Crystal	Symmetry	System	Method	Result
monoclinic hafnium oxide	-	pair made of Lu incorporated on the Hf sublattice and Sc incorporated on the Hf sublattice	HSE06	metastable acceptor ionization energy (0/1−) 1.01 eV; metastable acceptor level (0/1−) below Ec 4.68 eV; metastable double acceptor level (1−/2−) above Ev 0.89 eV; metastable double acceptor level (1−/2−) below Ec 4.80 eV
monoclinic zirconia	P21/c	pair made of Ca incorporated on the Zr sublattice and Ti incorporated on the Zr sublattice	r2SCAN	metastable double acceptor level (1−/2−) above Ev 0.41 eV